Simulation summary

When a hydrogen–nitrogen defect pair (H<sub>i</sub>–N<sub>i</sub>) in monoclinic HfO<sub>2</sub> (net spin 1 μB at charge +3 and 0 μB at charge +2, in a metastable form at charge +2) is calculated with HSE06 (remark: the pair isn't bound at some charges; other motions may carry the capture; such barriers missed their lab check, and real ones can be far lower), the electron capture barrier from Marcus theory (initial charge state +3) is 0.49 eV.

When a gallium–carbon defect pair (Ga<sub>Si</sub>–C<sub>i</sub>) in diamond cubic Si (net spin 0 μB at charge +1 and 1 μB at charge 0, in a metastable form at charge 0) is calculated with DD-r²SCAN (remark: it has rearranged away from the named sites; other motions may carry the capture; one vibration describes it poorly; from an extrapolated curve; such barriers missed their lab check, and real ones can be far lower), the Marcus barrier for hole capture in charge state 0 is 0.09 eV.

We ran HISS on As on O's site in β-Ga2O3 (space group C2/m) (on the O site with 3 Ga neighbours at a mean 1.87 Å, net spin 1 μB at charge +2 and 0 μB at charge +1, in a metastable form at charge +2) (remark: one charge is never the lowest (negative U); such barriers missed their lab check, and real ones can be far lower) and found that its electron capture barrier from Marcus theory (initial charge state +2) is 1.15 eV.

We ran HISS on a vacancy of Si in 4H-SiC (space group P63mc) (on the quasi-cubic site of Si, net spin 2 μB at charge -2 and 1 μB at charge -3) (remark: such barriers missed their lab check, and real ones can be far lower) and found that its electron capture barrier from Marcus theory (initial charge state -2) is 0.02 eV.

We ran HISS on Sn on Ga's site next to a vacancy of Ga in wurtzite GaN (space group P63mc) (net spin 2 μB at charge 0 and 1 μB at charge -1) (remark: such barriers missed their lab check, and real ones can be far lower) and found that its electron capture barrier from Marcus theory (initial charge state 0) is 0.64 eV and its Marcus barrier for hole capture in charge state -1 is 0.54 eV.

When iridium substituting for gallium in InGaZnO<sub>4</sub> (space group P2/m, No. 10) (with its cations ordered, net spin 1 μB at charge +1 and 2 μB at charge 0) is calculated with DD-r²SCAN (remark: a lower electronic state was found; such barriers missed their lab check, and real ones can be far lower), the electron capture barrier from Marcus theory (initial charge state +1) is 0.01 eV, the classical hole capture barrier at charge 0 from the configuration coordinate diagram is 0.53 eV and the Marcus barrier for hole capture in charge state 0 is 0.39 eV.

When phosphorus substituting for oxygen in alpha-Al<sub>2</sub>O<sub>3</sub> (space group R-3c, No. 167) (net spin 0 μB at charge +1 and 1 μB at charge 0) is calculated with DD-r²SCAN (remark: a lower electronic state was found; other motions may carry the capture; one vibration describes it poorly; such barriers missed their lab check, and real ones can be far lower), the Marcus barrier for hole capture in charge state 0 is 0.31 eV.

When iron at an interstitial site in alpha-quartz SiO<sub>2</sub> (net spin 3 μB at charge +1 and 4 μB at charge 0, in a metastable form at charge +1) is calculated with DD-r²SCAN (remark: the carrier changes its orbital on the way; one vibration describes it poorly; from an extrapolated curve; such barriers missed their lab check, and real ones can be far lower), the electron capture barrier from Marcus theory (initial charge state +1) is 0.02 eV and the Marcus barrier for hole capture in charge state 0 is 1.61 eV.

When tungsten substituting for hafnium in HfZrO<sub>4</sub> (space group Pc, No. 7) (net spin 2 μB at charge 0 and 3 μB at charge -1) is calculated with r2SCAN (remark: the host also self-traps holes; from an extrapolated curve; such barriers missed their lab check, and real ones can be far lower), the Marcus barrier for hole capture in charge state -1 is 1.65 eV.

We ran HISS on interstitial Rh in β-Si3N4 (space group P63/m) (net spin 0 μB at charge -1 and 1 μB at charge -2) (remark: one charge is never the lowest (negative U); from an extrapolated curve; such barriers missed their lab check, and real ones can be far lower) and found that its electron capture barrier from Marcus theory (initial charge state -1) is 0.16 eV.

When Ge on N's site in wurtzite AlN (space group P63mc) (net spin 0 μB at charge +5 and 1 μB at charge +4) is calculated with HISS (remark: one charge is never the lowest (negative U); an unsure charge correction; the carrier changes its orbital on the way; one vibration describes it poorly; such barriers missed their lab check, and real ones can be far lower), the electron capture barrier from Marcus theory (initial charge state +5) is 1.13 eV, the classical hole capture barrier at charge +4 from the configuration coordinate diagram is 0.00 eV and the Marcus barrier for hole capture in charge state +4 is 0.00 eV.

When a vacancy of Zr in monoclinic ZrO2 (space group P21/c) (net spin 0 μB at charge 0 and 1 μB at charge -1) is calculated with DD-r²SCAN (remark: a lower electronic state was found; one vibration describes it poorly; the host also self-traps holes; from an extrapolated curve; such barriers missed their lab check, and real ones can be far lower), the Marcus barrier for hole capture in charge state -1 is 0.11 eV.